{"formula": "amorphous oxide of In and Ga in the atomic ratio 1:2", "case": "O atom (bonded to 3 Ga at 1.85 to 1.88 Å), defect-free, quenched sample 8", "xc": "r2SCAN with semicore states", "remark": "such values missed their lab check; a learned potential made the glass", "quadrupole coupling C_Q of ¹⁷O [MHz]": 6.73}
{"formula": "amorphous oxide of In and Ga in the atomic ratio 3:1", "case": "O atom (bonded to 4 In at 2.08 to 2.48 Å), defect-free, quenched sample 5", "xc": "LAK on r2SCAN geometries", "remark": "such values missed their lab check; a learned potential made the glass", "quadrupole coupling C_Q of ¹⁷O [MHz]": 3.02}
{"formula": "amorphous oxide of In and Zn in the atomic ratio 1:3", "case": "O atom (bonded to 1 In and 3 Zn at 1.96 to 2.10 Å), defect-free, quenched sample 5", "xc": "LAK on r2SCAN geometries", "remark": "such values missed their lab check; a learned potential made the glass", "quadrupole coupling C_Q of ¹⁷O [MHz]": 3.00}
{"formula": "amorphous phase of In-Ga-Zn-O with 1:4:1 cation stoichiometry", "case": "O atom (neighbours Ga at 1.96 Å (which has 4 O), Ga at 1.96 Å (4 O), In at 2.19 Å (5 O), Zn at 2.21 Å (5 O); 3.25 Å from the defect) at interstitial H (charge -1; as H on metal; nearest metals In at 1.8 Å, In at 3.0 Å, Ga at 3.1 Å, Ga at 3.2 Å and Ga at 3.2 Å)", "xc": "LAK on r2SCAN geometries", "remark": "such values missed their lab check; a learned potential made the glass; usually not the lowest form at this charge; includes a lasting rearrangement of the glass", "quadrupole coupling C_Q of ¹⁷O [MHz]": -3.08, "field-gradient asymmetry η": 0.70}
{"formula": "amorphous oxide of In and Zn in the atomic ratio 2:1", "case": "O atom (bonded to 4 In; 2.75 Å from the defect) at interstitial H (charge -1; as H on metal; nearest metals In at 1.9 Å, In at 2.0 Å, In at 2.2 Å, In at 3.0 Å and Zn at 3.3 Å)", "xc": "LAK on r2SCAN geometries", "remark": "such values missed their lab check; a learned potential made the glass; usually not the lowest form at this charge; includes a lasting rearrangement of the glass", "quadrupole coupling C_Q of ¹⁷O [MHz]": 1.75}
{"formula": "amorphous In-Ga oxide (In:Ga = 1:5)", "case": "O atom (bonded to 3 Ga; 2.82 Å from the defect) at an O vacancy with one H 2.2 Å away (charge -1; as H on metal; the missing O was bonded to 3 Ga; the metals nearest to the vacant site are Ga at 1.5 Å, Ga at 1.6 Å, Ga at 2.2 Å, In at 3.2 Å and Ga at 3.4 Å)", "xc": "DFT (r2SCAN)", "remark": "such values missed their lab check; a learned potential made the glass; metals trap two of the electrons, and in HSE06 such forms are almost never as stable as charge +1", "quadrupole coupling C_Q of ¹⁷O [MHz]": 4.97, "field-gradient asymmetry η": 0.24}
{"formula": "amorphous oxide of Ga and Zn in the atomic ratio 1:2", "case": "O atom (bonded to 1 Ga and 2 Zn; 3.74 Å from the defect) at an O vacancy holding two H (charge +2; as one H on metal and a hydroxyl; the missing O was bonded to 1 Ga and 3 Zn; nearest metals Ga at 1.7 Å, Zn at 2.1 Å, Zn at 2.3 Å, Zn at 2.9 Å and Ga at 3.4 Å)", "xc": "LAK on r2SCAN geometries", "remark": "such values missed their lab check; a learned potential made the glass", "quadrupole coupling C_Q of ¹⁷O [MHz]": 4.26}
{"formula": "amorphous phase of In-Ga-Zn-O with 4:1:1 cation stoichiometry", "case": "O atom (neighbours Zn at 1.95 Å (which has 5 O), In at 2.17 Å (5 O), In at 2.20 Å (5 O), In at 2.29 Å (7 O); 2.58 Å from the defect) at interstitial H (charge -1; as H on metal; nearest metals Zn at 1.7 Å, In at 1.9 Å, In at 3.1 Å, Zn at 3.2 Å and In at 3.2 Å)", "xc": "DFT (r2SCAN)", "remark": "such values missed their lab check; a learned potential made the glass; usually not the lowest form at this charge", "quadrupole coupling C_Q of ¹⁷O [MHz]": 1.69, "field-gradient asymmetry η": 0.76}